P diffusion along the Σ5 (310)[001] symmetric tilt grain boundary in fcc Cu
functional: RPBE
remark: the same calculation in r2SCAN missed its lab check
segregation energy, E_seg, with respect to the most stable bulk site in Cu (negative for attraction): -0.65 eV